First-principles data

| crystal | space group | functional | n(0) | high-frequency dielectric constant ε_∞ | 589 nm refractive index | zero-frequency electronic birefringence Δn(0) | Δn(589 nm) | Abbe number V_d |
|---|---|---|---|---|---|---|---|---|
| YBiFe6(BO3)8 | P2 | r²SCAN+U shifted to the HSE06 gap | 1.98 | 3.93 | 2.05 | 0.088 | 0.096 | 20 |